{"compound": "V_O with added N near the a-Al2O3/a-InGaZnO4 interface", "system": "within non-crystalline InGaZnO4, 1.6 Å from interface no. 2", "method": "TASK", "remark": "one site in one model; a metastable level in HSE06; the glass itself may hold the carrier; includes a wider rearrangement of the stack; the same calculation in HSE06 missed its lab check", "+2/+1 trap level above the valence band edge of amorphous InGaZnO4 [eV]": 0.74}
{"compound": "V_O near the a-SiO2/a-InGaZnO4 interface, model 2", "system": "at a depth of 5.2 Å in amorphous InGaZnO4 from interface 1, with 1 Ga, 1 In and 2 Zn nearest neighbors", "method": "HISS", "remark": "one site in one model; a metastable level in HSE06; the glass itself may hold the carrier; not converged with the cell's size; the same calculation in HSE06 missed its lab check", "+1/0 trap level above the valence band edge of amorphous InGaZnO4 [eV]": 2.66}
{"compound": "V_O–2H complex near the interface of a-HfO2 on a-InGaZnO4", "system": "within non-crystalline InGaZnO4, 6.3 Å from interface no. 1", "method": "TASK", "remark": "one site in one model; a metastable level in HSE06; the glass itself may hold the carrier; the passivant doesn't stay bonded at the defect; includes a wider rearrangement of the stack; the same calculation in HSE06 missed its lab check", "+3/+2 trap level above the valence band edge of amorphous InGaZnO4 [eV]": 0.33}